Calculated properties

We ran Boltzmann equation in the hybrid HSE06 on tetragonal Na₃PS₄ (temperature: 300) and found that its mean width of the phonons, as a share of their frequency, at 300 K by the Boltzmann equation in HSE06 is 13.06 %. We ran GGA-PBEsol on a (114)-oriented surface of SrZnBi₂ [No. 139] and found that its surface energy is 0.58 J/m2.